GeAsSe glass (atomic ratio Ge:As:Se = 16:31:53) was studied in r2SCAN+rVV10 (remark: a learned potential made the glass; its conductivities tend to be high), where its κ_min (Cahill-Pohl, 300 K) equals 0.27 W/(m K), its high-temperature limit of the Cahill-Pohl minimum thermal conductivity equals 0.28 W/(m K), its longitudinal wave velocity equals 2.27 km/s and its shear-wave velocity VS equals 1.23 km/s.

Within r2SCAN+rVV10, amorphous Ti85Te15 oxide (remark: a learned potential made the glass) is found to have a κ_min (Cahill-Pohl, 300 K) of 1.1 W/(m K), a high-temperature limit of the Cahill-Pohl minimum thermal conductivity of 1.2 W/(m K), a longitudinal wave velocity of 5.63 km/s and a shear-wave velocity VS of 3.02 km/s.

Within r2SCAN+rVV10, Ge–Ba–Si–O glass (14.8 at.% Ge, 14.1 at.% Ba, 9.1 at.% Si and 62 at.% O) (remark: a learned potential made the glass) is found to have a κ_min (Cahill-Pohl, 300 K) of 0.66 W/(m K), a high-temperature limit of the Cahill-Pohl minimum thermal conductivity of 0.70 W/(m K), a longitudinal wave velocity of 3.90 km/s and a shear-wave velocity VS of 2.06 km/s.

Within r2SCAN+rVV10, GeSbTeSe glass (atomic ratio Ge:Sb:Te:Se = 20:22:27:31) (remark: a learned potential made the glass; its conductivities tend to be high) is found to have a κ_min (Cahill-Pohl, 300 K) of 0.27 W/(m K), a high-temperature limit of the Cahill-Pohl minimum thermal conductivity of 0.27 W/(m K), a longitudinal wave velocity of 2.34 km/s and a shear-wave velocity VS of 1.27 km/s.

Within r2SCAN+rVV10, La–Zr–Ti–O glass (14.3 at.% La, 11.1 at.% Zr, 10.4 at.% Ti and 64.3 at.% O) (remark: a learned potential made the glass) is found to have a κ_min (Cahill-Pohl, 300 K) of 0.91 W/(m K), a high-temperature limit of the Cahill-Pohl minimum thermal conductivity of 1.0 W/(m K), a longitudinal wave velocity of 5.19 km/s and a shear-wave velocity VS of 2.62 km/s.

Within r2SCAN+rVV10, GeSe glass (atomic ratio Ge:Se = 6:94) (remark: a learned potential made the glass; its conductivities tend to be high) is found to have a κ_min (Cahill-Pohl, 300 K) of 0.22 W/(m K), a high-temperature limit of the Cahill-Pohl minimum thermal conductivity of 0.22 W/(m K), a longitudinal wave velocity of 1.94 km/s and a shear-wave velocity VS of 1.02 km/s.

amorphous Al78Hf22 oxide was studied in r2SCAN+rVV10 (remark: a learned potential made the glass), where its κ_min (Cahill-Pohl, 300 K) equals 1.2 W/(m K), its high-temperature limit of the Cahill-Pohl minimum thermal conductivity equals 1.5 W/(m K), its longitudinal wave velocity equals 6.44 km/s and its shear-wave velocity VS equals 3.45 km/s.

amorphous Si39Se50Te11 was studied in r2SCAN+rVV10 (remark: a learned potential made the glass; its conductivities tend to be high), where its κ_min (Cahill-Pohl, 300 K) equals 0.31 W/(m K), its high-temperature limit of the Cahill-Pohl minimum thermal conductivity equals 0.31 W/(m K), its longitudinal wave velocity equals 2.59 km/s and its shear-wave velocity VS equals 1.48 km/s.

Al–Hf–Ta–O glass (13.7 at.% Al, 12.3 at.% Hf, 8.2 at.% Ta and 65.8 at.% O) was studied in r2SCAN+rVV10 (remark: a learned potential made the glass), where its κ_min (Cahill-Pohl, 300 K) equals 1.0 W/(m K), its high-temperature limit of the Cahill-Pohl minimum thermal conductivity equals 1.2 W/(m K), its longitudinal wave velocity equals 5.28 km/s and its shear-wave velocity VS equals 2.81 km/s.

Ta–Al–O glass (17.2 at.% Ta, 15.9 at.% Al and 66.9 at.% O) was studied in r2SCAN+rVV10 (remark: a learned potential made the glass), where its κ_min (Cahill-Pohl, 300 K) equals 0.97 W/(m K), its high-temperature limit of the Cahill-Pohl minimum thermal conductivity equals 1.1 W/(m K), its longitudinal wave velocity equals 5.00 km/s and its shear-wave velocity VS equals 2.78 km/s.

Within r2SCAN+rVV10, amorphous La53Zr40Te7 oxide (remark: a learned potential made the glass) is found to have a κ_min (Cahill-Pohl, 300 K) of 0.78 W/(m K), a high-temperature limit of the Cahill-Pohl minimum thermal conductivity of 0.85 W/(m K), a longitudinal wave velocity of 4.62 km/s and a shear-wave velocity VS of 2.39 km/s.

Si–P–B–O glass (24.1 at.% Si, 5.3 at.% P, 3.6 at.% B and 66.9 at.% O) was studied in r2SCAN+rVV10 (remark: a learned potential made the glass), where its κ_min (Cahill-Pohl, 300 K) equals 0.98 W/(m K), its high-temperature limit of the Cahill-Pohl minimum thermal conductivity equals 1.1 W/(m K), its longitudinal wave velocity equals 5.35 km/s and its shear-wave velocity VS equals 3.21 km/s.

Within r2SCAN+rVV10, Zr–La–Si–Hf–O glass (15.2 at.% Zr, 7.6 at.% La, 6.9 at.% Si, 4.8 at.% Hf and 65.4 at.% O) (remark: a learned potential made the glass) is found to have a κ_min (Cahill-Pohl, 300 K) of 0.91 W/(m K), a high-temperature limit of the Cahill-Pohl minimum thermal conductivity of 1.0 W/(m K), a longitudinal wave velocity of 5.07 km/s and a shear-wave velocity VS of 2.59 km/s.

Within r2SCAN+rVV10, amorphous Si55N22H17O6 at 2.617 g/cm³ (remark: a learned potential made the glass) is found to have a κ_min (Cahill-Pohl, 300 K) of 1.4 W/(m K), a high-temperature limit of the Cahill-Pohl minimum thermal conductivity of 1.8 W/(m K), a longitudinal wave velocity of 8.29 km/s and a shear-wave velocity VS of 4.65 km/s.

Within r2SCAN+rVV10, GeAsTeSe glass (atomic ratio Ge:As:Te:Se = 14:17:12:57) (remark: a learned potential made the glass; its conductivities tend to be high) is found to have a κ_min (Cahill-Pohl, 300 K) of 0.25 W/(m K), a high-temperature limit of the Cahill-Pohl minimum thermal conductivity of 0.26 W/(m K), a longitudinal wave velocity of 2.17 km/s and a shear-wave velocity VS of 1.15 km/s.

GeSb2Te4 glass was studied in r2SCAN+rVV10 (remark: a learned potential made the glass; its conductivities tend to be high), where its κ_min (Cahill-Pohl, 300 K) equals 0.25 W/(m K), its high-temperature limit of the Cahill-Pohl minimum thermal conductivity equals 0.25 W/(m K), its longitudinal wave velocity equals 2.27 km/s and its shear-wave velocity VS equals 1.21 km/s.